Simulation summary

Au2In3Sr2 [C2/m] by r2SCAN meta-GGA => elastic tensor component C44 27.5 GPa, elastic tensor component C55 15.5 GPa, elastic tensor component C66 25.0 GPa, elastic tensor component C15 6.1 GPa, elastic tensor component C25 -3.2 GPa, elastic tensor component C35 5.1 GPa
As2Ge3P [C2/m] by r2SCAN+rVV10 => elastic tensor component C44 24.3 GPa, elastic tensor component C55 23.1 GPa, elastic tensor component C66 36.4 GPa, elastic tensor component C15 18.6 GPa, elastic tensor component C25 9.7 GPa, elastic tensor component C35 19.9 GPa
Nb2Rh4Zn3 [C2/m] by r2SCAN meta-GGA => elastic tensor component C46 9.4 GPa
C4H2CsN3O4 [P21/c] by r2SCAN+rVV10 => elastic tensor component C44 15.1 GPa, elastic tensor component C55 18.6 GPa, elastic tensor component C66 13.6 GPa, elastic tensor component C15 6.7 GPa, elastic tensor component C25 7.0 GPa, elastic tensor component C35 7.0 GPa
Bi2La4O9 [P1] by r2SCAN meta-GGA => elastic tensor component C44 26.2 GPa, elastic tensor component C55 13.5 GPa, elastic tensor component C66 23.4 GPa, elastic tensor component C14 1.7 GPa, elastic tensor component C15 2.3 GPa, elastic tensor component C16 6.6 GPa
Ba2Ge4IrRh3 [P-4m2] by r2SCAN meta-GGA => elastic tensor component C11 167 GPa, elastic tensor component C12 68.6 GPa, elastic tensor component C13 48.5 GPa, elastic tensor component C33 69.1 GPa, elastic tensor component C44 46.1 GPa, elastic tensor component C66 75.3 GPa
C2OS3Sc6 [C2/m] by r2SCAN meta-GGA => elastic tensor component C11 257 GPa, elastic tensor component C12 71.9 GPa, elastic tensor component C13 73.0 GPa, elastic tensor component C22 259 GPa, elastic tensor component C23 73.2 GPa, elastic tensor component C33 250 GPa
As2P6Sr5 [C2/m] by r2SCAN+rVV10 => elastic tensor component C44 35.5 GPa, elastic tensor component C55 40.6 GPa, elastic tensor component C66 33.6 GPa, elastic tensor component C15 -6.6 GPa, elastic tensor component C25 12.6 GPa, elastic tensor component C35 0.7 GPa
barium nickel vanadate [R-3] by r2SCAN+U => elastic tensor component C15 3.1 GPa
Hf6In2Pt [P-62m] by r2SCAN meta-GGA => elastic tensor component C11 201 GPa, elastic tensor component C12 99.7 GPa, elastic tensor component C13 83.4 GPa, elastic tensor component C33 192 GPa, elastic tensor component C44 82.8 GPa
C11H12N4O8Zn2 [P-1] by r2SCAN+rVV10 => elastic tensor component C44 9.0 GPa, elastic tensor component C55 8.2 GPa, elastic tensor component C66 11.3 GPa, elastic tensor component C14 2.1 GPa, elastic tensor component C15 -4.9 GPa, elastic tensor component C16 2.1 GPa
Al2CrS4 [P-1] by r2SCAN meta-GGA => elastic tensor component C44 42.4 GPa, elastic tensor component C55 26.5 GPa, elastic tensor component C66 51.5 GPa, elastic tensor component C14 -7.0 GPa, elastic tensor component C15 5.7 GPa, elastic tensor component C16 -4.7 GPa
LaZn2In [Pmma] by r2SCAN meta-GGA (remark: elastically unstable) => elastic tensor component C44 34.9 GPa, elastic tensor component C55 -0.8 GPa, elastic tensor component C66 54.1 GPa
RbS2Sb [P-1] by r2SCAN+rVV10 => elastic tensor component C11 33.6 GPa, elastic tensor component C12 13.4 GPa, elastic tensor component C13 11.3 GPa, elastic tensor component C22 37.5 GPa, elastic tensor component C23 9.2 GPa, elastic tensor component C33 59.6 GPa
Ca2HfMoO6 [P21/c] by r2SCAN+U => elastic tensor component C46 -0.5 GPa
AuCaMg [P-62m] by r2SCAN meta-GGA => elastic tensor component C11 79.3 GPa, elastic tensor component C12 36.8 GPa, elastic tensor component C13 44.4 GPa, elastic tensor component C33 76.2 GPa, elastic tensor component C44 28.9 GPa